Calculated properties

LiGeBiSe3 (space group P3m1) / DFT-PBEsol / harmonic mean of the directional hole effective masses 0.429 mₑ / shear modulus (VRH average) 25.85 GPa / VRH Young's modulus 65.04 GPa / elastic stiffness coefficient c11 90.03 GPa / elastic stiffness coefficient c12 27.84 GPa
tetragonal Cu2MoTi5 (space group I4/mmm, #139) / vdW-DF-C09 / theoretical E_gap 0.00 eV